Relaxed structures from a DFT study of Al(CH3)3I adsorbed on Al-terminated Al3Ta(110) precovered with 8.6 C per nm²

They can include metastable forms and reference structures, such as a clean host or a free molecule. Learned potentials proposed many of the starting structures, and made any amorphous part.

A slab (Al67C15H9ITa18), relaxed in rev-vdW-DF2 with the first 48 atoms held:
110
Lattice="10.8783 0 0 -2.7196 12.8247 0 0 0 27.5" pbc="T T F"
Al 1.36 2.138 6
Al 4.079 2.138 6
Al 6.799 2.138 6
Al 9.518 2.138 6
Al -1.36 6.412 6
Al 1.36 6.412 6
Al 4.079 6.412 6
Al 6.799 6.412 6
Al -1.36 10.687 6
Al 1.36 10.687 6
Al 4.079 10.687 6
Al 6.799 10.687 6
Al 0 0 7.36
Ta 2.72 0 7.36
Al 5.439 0 7.36
Ta 8.159 0 7.36
Ta 0 4.275 7.36
Al 2.72 4.275 7.36
Ta 5.439 4.275 7.36
Al 8.159 4.275 7.36
Al 0 8.55 7.36
Ta 2.72 8.55 7.36
Al 5.439 8.55 7.36
Ta 8.159 8.55 7.36
Al 1.36 2.138 8.72
Al 4.079 2.138 8.72
Al 6.799 2.138 8.72
Al 9.518 2.138 8.72
Al -1.36 6.412 8.72
Al 1.36 6.412 8.72
Al 4.079 6.412 8.72
Al 6.799 6.412 8.72
Al -1.36 10.687 8.72
Al 1.36 10.687 8.72
Al 4.079 10.687 8.72
Al 6.799 10.687 8.72
Ta 0 0 10.079
Al 2.72 0 10.079
Ta 5.439 0 10.079
Al 8.159 0 10.079
Al 0 4.275 10.079
Ta 2.72 4.275 10.079
Al 5.439 4.275 10.079
Ta 8.159 4.275 10.079
Ta 0 8.55 10.079
Al 2.72 8.55 10.079
Ta 5.439 8.55 10.079
Al 8.159 8.55 10.079
Al 1.283 2.134 11.245
Al 4.052 2.098 11.268
Al 6.729 2.133 11.343
Al 9.455 2.087 11.279
Al 1.444 6.38 11.373
Al 6.865 6.389 11.36
Al -1.323 10.727 11.399
Al 4.124 10.717 11.39
Al 1.39 10.758 11.528
Al -1.287 6.39 11.626
Al 4.151 6.383 11.615
Al 6.833 10.773 11.557
Ta 7.948 0.166 12.682
Ta 2.513 0.26 12.691
Al 8.184 3.862 12.835
Ta 2.689 8.542 12.778
Ta 8.132 8.536 12.78
Al 5.287 0.215 12.935
Al 10.728 0.314 12.946
Al 2.731 3.691 12.875
Ta 0.114 4.042 12.94
Ta 5.547 4.119 12.96
Al -0.051 8.972 13.081
Al 5.386 8.956 13.068
C 1.279 2.056 13.306
C 6.699 2.011 13.452
C -1.222 7.071 13.69
C 4.237 7.09 13.69
C 7.232 10.132 13.745
C 1.776 10.167 13.709
Al 0.742 6.746 13.948
Al 6.211 6.748 13.937
C 1.572 5.02 13.977
C 7.012 5.003 14.074
Al -1.711 10.892 14.118
Al 3.748 10.875 14.107
C 3.912 0.527 14.499
C 9.481 0.528 14.541
C 3.994 3.595 14.486
C 9.512 3.598 14.462
Al 3.395 5.522 14.56
Al 8.848 5.533 14.68
Al 5.192 2.055 14.812
Al 8.244 2.053 14.764
Al 0.727 11.438 14.838
Al 6.217 11.459 14.814
Al 2.573 2.045 14.998
Al -0.022 2.07 15.014
H 7.929 6.451 16.398
H 5.026 5.276 16.546
H 8.852 4.835 16.661
I 6.734 2.135 17.104
C 8.416 5.753 17.11
C 5.121 5.611 17.597
H 9.22 6.289 17.634
H 5.018 6.709 17.61
Al 6.896 5.043 18.226
H 4.279 5.181 18.161
C 7.319 4.424 20.037
H 8.258 3.85 20.076
H 6.522 3.796 20.464
H 7.444 5.288 20.712

A slab (Al67C15H9ITa18), relaxed in rev-vdW-DF2 with the first 48 atoms held:
110
Lattice="10.8783 0 0 -2.7196 12.8247 0 0 0 27.5" pbc="T T F"
Al 1.36 2.138 6
Al 4.079 2.138 6
Al 6.799 2.138 6
Al 9.518 2.138 6
Al -1.36 6.412 6
Al 1.36 6.412 6
Al 4.079 6.412 6
Al 6.799 6.412 6
Al -1.36 10.687 6
Al 1.36 10.687 6
Al 4.079 10.687 6
Al 6.799 10.687 6
Al 0 0 7.36
Ta 2.72 0 7.36
Al 5.439 0 7.36
Ta 8.159 0 7.36
Ta 0 4.275 7.36
Al 2.72 4.275 7.36
Ta 5.439 4.275 7.36
Al 8.159 4.275 7.36
Al 0 8.55 7.36
Ta 2.72 8.55 7.36
Al 5.439 8.55 7.36
Ta 8.159 8.55 7.36
Al 1.36 2.138 8.72
Al 4.079 2.138 8.72
Al 6.799 2.138 8.72
Al 9.518 2.138 8.72
Al -1.36 6.412 8.72
Al 1.36 6.412 8.72
Al 4.079 6.412 8.72
Al 6.799 6.412 8.72
Al -1.36 10.687 8.72
Al 1.36 10.687 8.72
Al 4.079 10.687 8.72
Al 6.799 10.687 8.72
Ta 0 0 10.079
Al 2.72 0 10.079
Ta 5.439 0 10.079
Al 8.159 0 10.079
Al 0 4.275 10.079
Ta 2.72 4.275 10.079
Al 5.439 4.275 10.079
Ta 8.159 4.275 10.079
Ta 0 8.55 10.079
Al 2.72 8.55 10.079
Ta 5.439 8.55 10.079
Al 8.159 8.55 10.079
Al 1.221 2.17 11.216
Al 4.102 2.196 11.24
Al 6.741 2.131 11.347
Al 9.463 2.065 11.309
Al 1.424 6.37 11.411
Al 6.864 6.39 11.352
Al 4.132 10.69 11.389
Al 1.428 10.677 11.541
Al -1.298 6.327 11.561
Al 4.156 6.393 11.561
Al -1.339 10.713 11.569
Al 6.833 10.717 11.562
Ta 7.953 0.125 12.665
Ta 2.563 0.45 12.721
Al 2.622 3.816 12.832
Ta -0.056 4.014 12.768
Ta 8.17 8.391 12.758
Ta 2.738 8.467 12.791
Al 8.13 3.756 12.893
Ta 5.513 4.161 12.946
Al 10.745 0.13 12.998
Al 5.324 0.272 12.97
Al 5.387 8.903 13.04
Al -0.006 8.615 13.129
C 1.244 2.134 13.276
C -1.242 11.757 13.441
C 6.695 2.003 13.486
C -1.097 6.819 13.671
C 4.335 7.118 13.663
C 1.669 10.109 13.664
C 7.077 9.867 13.786
Al 6.286 6.703 13.914
Al 0.906 6.304 14.021
C 6.99 4.931 14.129
Al 3.646 10.837 14.081
C 3.861 3.766 14.45
C 3.889 0.61 14.492
C 9.526 3.517 14.496
Al -1.897 10.265 14.503
C 9.489 0.433 14.558
Al 8.859 5.409 14.703
Al 0.55 11.462 14.651
Al 8.248 1.961 14.807
Al 5.133 2.182 14.808
Al 3.372 5.737 14.757
Al 6.139 11.35 14.753
Al -0.036 2.036 14.943
Al 2.53 2.169 15.016
H 5.187 5.354 16.359
H 8.058 6.451 16.411
H 8.905 4.807 16.721
I 6.673 2.184 17.115
C 8.459 5.728 17.154
C 5.152 5.7 17.411
H 5.077 6.801 17.413
H 9.258 6.237 17.712
H 4.251 5.286 17.887
Al 6.86 5.087 18.189
C 7.113 4.523 20.048
H 8.03 3.93 20.186
H 6.267 3.927 20.425
H 7.201 5.407 20.702

A slab (Al67C15H9ITa18), relaxed in rev-vdW-DF2 with the first 48 atoms held:
110
Lattice="10.8783 0 0 -2.7196 12.8247 0 0 0 27.5" pbc="T T F"
Al 1.36 2.138 6
Al 4.079 2.138 6
Al 6.799 2.138 6
Al 9.518 2.138 6
Al -1.36 6.412 6
Al 1.36 6.412 6
Al 4.079 6.412 6
Al 6.799 6.412 6
Al -1.36 10.687 6
Al 1.36 10.687 6
Al 4.079 10.687 6
Al 6.799 10.687 6
Al 0 0 7.36
Ta 2.72 0 7.36
Al 5.439 0 7.36
Ta 8.159 0 7.36
Ta 0 4.275 7.36
Al 2.72 4.275 7.36
Ta 5.439 4.275 7.36
Al 8.159 4.275 7.36
Al 0 8.55 7.36
Ta 2.72 8.55 7.36
Al 5.439 8.55 7.36
Ta 8.159 8.55 7.36
Al 1.36 2.138 8.72
Al 4.079 2.138 8.72
Al 6.799 2.138 8.72
Al 9.518 2.138 8.72
Al -1.36 6.412 8.72
Al 1.36 6.412 8.72
Al 4.079 6.412 8.72
Al 6.799 6.412 8.72
Al -1.36 10.687 8.72
Al 1.36 10.687 8.72
Al 4.079 10.687 8.72
Al 6.799 10.687 8.72
Ta 0 0 10.079
Al 2.72 0 10.079
Ta 5.439 0 10.079
Al 8.159 0 10.079
Al 0 4.275 10.079
Ta 2.72 4.275 10.079
Al 5.439 4.275 10.079
Ta 8.159 4.275 10.079
Ta 0 8.55 10.079
Al 2.72 8.55 10.079
Ta 5.439 8.55 10.079
Al 8.159 8.55 10.079
Al 1.282 2.134 11.245
Al 4.052 2.098 11.268
Al 6.729 2.133 11.343
Al 9.455 2.087 11.279
Al 1.444 6.38 11.374
Al 6.865 6.39 11.36
Al -1.323 10.727 11.399
Al 4.124 10.717 11.39
Al 1.391 10.759 11.528
Al -1.287 6.39 11.626
Al 4.151 6.384 11.614
Al 6.833 10.773 11.557
Ta 7.947 0.166 12.682
Ta 2.512 0.26 12.691
Al 8.185 3.865 12.834
Ta 2.689 8.542 12.778
Ta 8.132 8.536 12.779
Al 5.287 0.217 12.935
Al 10.727 0.315 12.946
Al 2.73 3.69 12.874
Ta 0.114 4.042 12.94
Ta 5.547 4.118 12.96
Al -0.051 8.973 13.081
Al 5.386 8.957 13.068
C 1.278 2.056 13.306
C 6.697 2.01 13.453
C -1.223 7.071 13.691
C 4.237 7.09 13.689
C 7.232 10.13 13.746
C 1.776 10.167 13.709
Al 0.741 6.746 13.948
Al 6.211 6.748 13.936
C 1.572 5.02 13.976
C 7.011 5.003 14.074
Al -1.711 10.892 14.119
Al 3.747 10.875 14.106
C 3.911 0.527 14.5
C 9.48 0.528 14.542
C 3.994 3.595 14.485
C 9.511 3.599 14.462
Al 3.394 5.523 14.559
Al 8.847 5.533 14.681
Al 5.191 2.056 14.813
Al 8.243 2.054 14.763
Al 0.726 11.438 14.838
Al 6.217 11.459 14.813
Al 2.572 2.045 14.998
Al -0.023 2.07 15.015
H 7.932 6.458 16.402
H 5.022 5.271 16.532
H 8.847 4.839 16.667
I 6.732 2.141 17.105
C 8.411 5.756 17.116
C 5.112 5.62 17.579
H 9.215 6.287 17.645
H 5.014 6.719 17.578
H 4.266 5.201 18.145
Al 6.882 5.052 18.223
C 7.28 4.441 20.042
H 8.222 3.874 20.102
H 6.48 3.809 20.456
H 7.385 5.309 20.716

A slab (Al66C12Ta18), relaxed in rev-vdW-DF2 with the first 48 atoms held:
96
Lattice="10.8783 0 0 -2.7196 12.8247 0 0 0 27.5" pbc="T T F"
Al 1.36 2.138 6
Al 4.079 2.138 6
Al 6.799 2.138 6
Al 9.518 2.138 6
Al -1.36 6.412 6
Al 1.36 6.412 6
Al 4.079 6.412 6
Al 6.799 6.412 6
Al -1.36 10.687 6
Al 1.36 10.687 6
Al 4.079 10.687 6
Al 6.799 10.687 6
Al 0 0 7.36
Ta 2.72 0 7.36
Al 5.439 0 7.36
Ta 8.159 0 7.36
Ta 0 4.275 7.36
Al 2.72 4.275 7.36
Ta 5.439 4.275 7.36
Al 8.159 4.275 7.36
Al 0 8.55 7.36
Ta 2.72 8.55 7.36
Al 5.439 8.55 7.36
Ta 8.159 8.55 7.36
Al 1.36 2.138 8.72
Al 4.079 2.138 8.72
Al 6.799 2.138 8.72
Al 9.518 2.138 8.72
Al -1.36 6.412 8.72
Al 1.36 6.412 8.72
Al 4.079 6.412 8.72
Al 6.799 6.412 8.72
Al -1.36 10.687 8.72
Al 1.36 10.687 8.72
Al 4.079 10.687 8.72
Al 6.799 10.687 8.72
Ta 0 0 10.079
Al 2.72 0 10.079
Ta 5.439 0 10.079
Al 8.159 0 10.079
Al 0 4.275 10.079
Ta 2.72 4.275 10.079
Al 5.439 4.275 10.079
Ta 8.159 4.275 10.079
Ta 0 8.55 10.079
Al 2.72 8.55 10.079
Ta 5.439 8.55 10.079
Al 8.159 8.55 10.079
Al 1.232 2.168 11.217
Al 4.092 2.189 11.23
Al 6.744 2.144 11.257
Al 9.479 2.077 11.288
Al 1.421 6.367 11.412
Al 6.881 6.387 11.361
Al 4.127 10.704 11.404
Al 1.425 10.688 11.545
Al -1.298 6.324 11.568
Al 4.158 6.384 11.568
Al -1.34 10.73 11.58
Al 6.835 10.715 11.557
Ta 7.955 0.236 12.701
Ta 2.575 0.453 12.724
Ta -0.053 3.995 12.773
Ta 8.17 8.392 12.759
Ta 2.735 8.465 12.786
Al 8.145 3.625 12.934
Al 2.632 3.784 12.855
Al 10.761 0.188 12.997
Al 5.313 0.371 12.979
Ta 5.516 4.036 12.976
Al 5.38 8.897 13.035
Al -0.004 8.652 13.145
C 1.241 2.126 13.295
C 6.701 2.035 13.353
C -1.255 11.781 13.46
C -1.11 6.887 13.706
C 4.323 7.151 13.667
C 7.042 9.901 13.736
C 1.644 10.095 13.668
Al 6.255 6.675 13.929
Al 0.889 6.309 14.012
C 6.993 4.911 14.085
Al 3.6 10.856 14.092
C 9.392 0.446 14.503
C 3.924 0.61 14.509
C 9.505 3.504 14.536
C 3.912 3.746 14.463
Al -1.945 10.293 14.495
Al 8.857 5.398 14.622
Al 3.378 5.733 14.748
Al 0.555 11.476 14.651
Al 6.088 11.341 14.769
Al -0.066 2.036 14.964
Al 8.072 1.97 15.031
Al 2.592 2.149 15.029
Al 5.345 2.12 15.057
